Calculated properties

1. Pb3S2Se (space group C2/c), -2.4% biaxial strain in the (001) plane: LDA energy relative to the unstrained cell 6.629 meV/atom, mean in-plane stress, positive in tension -1.824 GPa
2. HfO2 (space group Pca21), +3.6% shear strain between [100] and [010]: BEEF-vdW energy relative to the unstrained cell 5.553 meV/atom, shear stress 4.327 GPa
3. Mg2AgGaTe4 (space group I-42m), +3% uniaxial strain along [001]: GGA-PBEsol energy relative to the unstrained cell 2.297 meV/atom, uniaxial stress, positive in tension 0.812 GPa
4. Sn$_{5}$SSe$_{3}$Te (space group R3m), -1.5% uniaxial strain along [0001]: LDA energy relative to the unstrained cell 0.858 meV/atom, uniaxial stress, positive in tension -0.739 GPa